ordered Sc0.875Al0.125N in Pmmm, neutral V_Sc (site 2 of 4), 32-atom cell by PBEsol => computed energy separation between the highest filled and lowest empty states 0.000 eV
strontium niobium vanadium oxide SrNb2V2O11 in Cm, Zr_V (site 1 of 2), 1 in 4 by DD-PBE0 => computed energy separation between the highest filled and lowest empty states 2.338 eV, total magnetization of the cell 1 μB, maximum local spin moment 0.444 μB
indium nickel selenide In7NiSe8 in P3m1, close pair by HSE06 => computed energy separation between the highest filled and lowest empty states 0.801 eV, total magnetization of the cell 4 μB, maximum local spin moment 1.554 μB
Na2SrSnCl6 in R3, Zn substituting for Na (site 1 of 2), 1 in 8 by TASK => computed energy separation between the highest filled and lowest empty states 2.877 eV
WMoSSe3 in P-6m2, Sb substituting for Mo, 1 in 6 by HSE06 (remark: doubtful: a missing or small moment may come from starting with too little spin, or none) => computed energy separation between the highest filled and lowest empty states 0.000 eV, total magnetization of the cell 0.000 μB, maximum local spin moment 0.000 μB
Sn4Ge4SSe7 in Pm, neutral V_Sn (site 3 of 3), 32-atom cell by LDA => computed energy separation between the highest filled and lowest empty states 0.000 eV
Na2HOBr in P21/m, neutral V_H, 30-atom cell by HSE06 => computed energy separation between the highest filled and lowest empty states 3.002 eV, total magnetization of the cell 1 μB, maximum local spin moment 0.902 μB
In5Ga2As7 in R3m, neutral Ga vacancy (site 2 of 2), 42-atom cell by LDA (remark: doubtful: the moment doesn't fit the electron count, so bands are partly filled on this k-mesh) => computed energy separation between the highest filled and lowest empty states 0.000 eV
B5P2AsSb2 in R3m, Sn_Sb (site 2 of 2), 1 in 6 by mBEEF => computed energy separation between the highest filled and lowest empty states 0.000 eV
ordered In0.75Al0.25As in I-42m by rev-vdW-DF2 => computed energy separation between the highest filled and lowest empty states 0.090 eV
In4Al3AsSb6 in Cm by LDA => computed energy separation between the highest filled and lowest empty states 0.132 eV
Rb2TaSCl5 in I4mm, N substituting for S, 1 in 4 by HISS => computed energy separation between the highest filled and lowest empty states 2.677 eV, total magnetization of the cell 1 μB, maximum local spin moment 0.719 μB
intermetallic BaCa3Pd in I4mm, Au_Pd, 1 in 5 by r2SCAN => computed energy separation between the highest filled and lowest empty states 0.000 eV
SnSi2 in P2/m, neutral Si vacancy (site 1 of 4), 24-atom cell by LDA => computed energy separation between the highest filled and lowest empty states 0.000 eV
Ga6AlAs6Sb in R3m, neutral Ga_i, 42-atom cell by OFR2 => computed energy separation between the highest filled and lowest empty states 0.000 eV
Ga4N3As in Pm, Si_As, 1 in 4 by LDA => computed energy separation between the highest filled and lowest empty states 0.000 eV
HfZrPtSe6 in P3m1, Sb substituting for Se (site 6 of 6), 1 in 24 by HSE06 => computed energy separation between the highest filled and lowest empty states 0.000 eV
Ga6P2AsSb3 in P1, neutral V_P (site 2 of 2), 24-atom cell by PBEsol => computed energy separation between the highest filled and lowest empty states 0.000 eV
thortveitite-type scandium pyrogermanate in C2/m, In_Ge, 1 in 6 by DD-r²SCANH => computed energy separation between the highest filled and lowest empty states 4.402 eV, total magnetization of the cell 1 μB, maximum local spin moment 0.725 μB
GaAl4B3N8 in Cm, neutral V_N (site 3 of 8), 32-atom cell by CAM-B3LYP => computed energy separation between the highest filled and lowest empty states 4.168 eV, total magnetization of the cell 1 μB, maximum local spin moment 0.064 μB
rock-salt SnSe in Fm-3m, Hf substituting for Sn, 6.25% Hf by HSE06 => computed energy separation between the highest filled and lowest empty states 0.000 eV
copper cadmium gallium sulfide CuCd2GaS4 in Cm by BEEF-vdW => computed energy separation between the highest filled and lowest empty states 0.097 eV
tantalum niobium vanadium nitride Ta2NbVN4 in P-6m2, Mo_V, 1 in 4 by WC => computed energy separation between the highest filled and lowest empty states 0.000 eV
Co3B2O6 in Pnnm, Al substituting for Co (site 1 of 2), 1 in 12 by PBEsol (remark: not the ground state) => computed energy separation between the highest filled and lowest empty states 0.000 eV
chalcopyrite zinc silicon nitride, Cu_Zn, 1 in 10 by HSE06 => computed energy separation between the highest filled and lowest empty states 2.450 eV, total magnetization of the cell 1 μB, maximum local spin moment 0.653 μB
In2NP in Cm, neutral O_i, 36-atom cell by HSE12s => computed energy separation between the highest filled and lowest empty states 0.107 eV
Hg2Zn4SeTe5 in P3m1, neutral V_Te (site 3 of 5), 36-atom cell by r2SCAN (remark: doubtful: the cell, or its vacuum, may be too small for this result) => computed energy separation between the highest filled and lowest empty states 0.000 eV
stannite Cu2ZnSiTe4 in I-42m, C_Si, 1 in 5 by HSE06 => computed energy separation between the highest filled and lowest empty states 0.880 eV
Al7P6As in R3m, neutral As-on-Al antisite (site 4 of 7), 56-atom cell by HSE06 => computed energy separation between the highest filled and lowest empty states 0.341 eV, total magnetization of the cell 0.000 μB, maximum local spin moment 0.000 μB
barium rhodium silicide BaRh2Si9 in P-1, neutral V_Rh (site 1 of 2), 48-atom cell by r²SCAN+SOC => computed energy separation between the highest filled and lowest empty states 0.000 eV
intermetallic Nb2Ru3Sn2 in R3m, neutral Ru_i, 28-atom cell by PBEsol => computed energy separation between the highest filled and lowest empty states 0.000 eV
chalcopyrite AgInSe2 in I-42d, Si substituting for Ag, 1 in 10 by r2SCAN => computed energy separation between the highest filled and lowest empty states 0.000 eV